HSE predicts that LiMg2Hg2AlS6 (P1) has a calculated minimum direct band gap of 2.69 eV.
HSE gives Ge₃B₇As₃N₇ (P-3) a calculated E_gap of 1.75 eV.
r²SCAN predicts that LiBaPd (P4/nmm) has a G of 14 GPa and a Young's modulus E of 36 GPa.
r²SCAN+rVV10 predicts that CsMgAlTe3 (C2/c) has a bulk modulus K of 24 GPa.
r²SCAN gives Mg3Hf5O13 (P-1) a total magnetic moment per atom of 0.00 μ_B/atom.
r²SCAN+rVV10 gives BeAlPSe (P3m1) an E_f of -0.79 eV/atom.
r²SCAN gives V_{Se}⁰ in BiOSe (I4/mmm) a change in net magnetic moment per vacancy of 0.00 μB.
r²SCAN+rVV10 predicts that the (11-20) surface of KLaTeSe (R3m) has a surface energy per unit area of 0.68 J m⁻².